HgZnSe2 in P-4m2, tetragonal was studied in r2SCAN+rVV10, where its isochoric specific heat capacity (298 K) equals 0.226 J/g·K. NaMn(SCN)3·3H2O in P-3, trigonal was studied in r2SCAN+rVV10, where its isochoric specific heat capacity (298 K) equals 1.06 J/g·K. Within DFT-r2SCAN, CaMg2MnS4 in I4/mmm, tetragonal is found to have an isochoric specific heat capacity (298 K) of 0.674 J/g·K. Within DFT-r2SCAN, La2MoSiO8 in P21/c is found to have an isochoric specific heat capacity (298 K) of 0.415 J/g·K. AgInSeS in Cc, monoclinic was studied in r2SCAN+rVV10, where its isochoric specific heat capacity (298 K) equals 0.282 J/g·K. YBiSe3 in P21/m, monoclinic was studied in r2SCAN+rVV10, where its isochoric specific heat capacity (298 K) equals 0.226 J/g·K. Within r2SCAN+U, K2UCl6 in P-1, triclinic is found to have an isochoric specific heat capacity (298 K) of 0.407 J/g·K. Within r2SCAN+U, Mg6MnO8 in Fm-3m is found to have an isochoric specific heat capacity (298 K) of 0.820 J/g·K. Within DFT-r2SCAN, AgCrHfS4 in Cm, monoclinic is found to have an isochoric specific heat capacity (298 K) of 0.341 J/g·K. Within r2SCAN+rVV10, C4H8CuN2O6 in P21/c is found to have an isochoric specific heat capacity (298 K) of 1.00 J/g·K. Within r2SCAN+U, II-Ni4Nb2O9 is found to have an isochoric specific heat capacity (298 K) of 0.508 J/g·K. Within DFT-r2SCAN, SrS4O13 in C2/c, monoclinic is found to have an isochoric specific heat capacity (298 K) of 0.675 J/g·K. orthorhombic lithium orthothiostannate was studied in DFT-r2SCAN, where its isochoric specific heat capacity (298 K) equals 0.717 J/g·K. Within DFT-r2SCAN, CuB4O7 (copper tetraborate) in Cmcm, orthorhombic is found to have an isochoric specific heat capacity (298 K) of 0.676 J/g·K. Within r2SCAN+rVV10, K4CdBr6 in R-3c, rhombohedral is found to have an isochoric specific heat capacity (298 K) of 0.360 J/g·K. MgHgS2 in P3m1, trigonal was studied in DFT-r2SCAN, where its isochoric specific heat capacity (298 K) equals 0.315 J/g·K. Ba3Sc2F12 in P4/mbm was studied in DFT-r2SCAN, where its isochoric specific heat capacity (298 K) equals 0.507 J/g·K. Within DFT-r2SCAN, Y2TeO6 in P21/c, monoclinic is found to have an isochoric specific heat capacity (298 K) of 0.421 J/g·K. Within r2SCAN+U, AgV(SO4)2 in C2/m is found to have an isochoric specific heat capacity (298 K) of 0.561 J/g·K. Within r2SCAN+rVV10, In4As3P in P-43m, cubic is found to have an isochoric specific heat capacity (298 K) of 0.262 J/g·K. C5H5BF4KNO in Pbcm, orthorhombic was studied in r2SCAN+rVV10, where its isochoric specific heat capacity (298 K) equals 1.01 J/g·K. Within DFT-r2SCAN, YScO3 (yttrium scandate) in Pnma, orthorhombic is found to have an isochoric specific heat capacity (298 K) of 0.539 J/g·K. NiTa2Te2O10 in P-1, triclinic was studied in r2SCAN+U, where its isochoric specific heat capacity (298 K) equals 0.340 J/g·K. Within r2SCAN+rVV10, MnPS3 (manganese phosphorus trisulfide) in C2/m, monoclinic is found to have an isochoric specific heat capacity (298 K) of 0.586 J/g·K.